Computed values

With PBEsol, we obtain for Pb2Zn2S3Te (P3m1) (remark: doubtful: the gap is so narrow that the bands may be inverted) a hole mass (harmonic mean over directions) of 0.342 m_e.
With WC, we obtain for MgGeAs2O8 (C2/m) (remark: doubtful) a hole mass (harmonic mean over directions) of 1.985 m_e.
Calculations on HfPdGe (F-43m) with LDA yield a hole mass (harmonic mean over directions) of 0.415 m_e.
Calculations on CuBTeSe (Cc) with TASK yield a hole mass (harmonic mean over directions) of 0.247 m_e.
With PBEsol, we obtain for Rb4AuI3 (Cmmm) (remark: doubtful) a hole mass (harmonic mean over directions) of 4.263 m_e.
With PBEsol+D3, we obtain for Be2SnGeP4 (I-4) a hole mass (harmonic mean over directions) of 0.237 m_e.
With PBEsol, we obtain for BaAsO3 (R3m) (remark: doubtful) a hole mass (harmonic mean over directions) of 2.205 m_e.
With SCAN+rVV10, we obtain for ZnIn2SnO6 (R-3) a hole mass (harmonic mean over directions) of 1.521 m_e.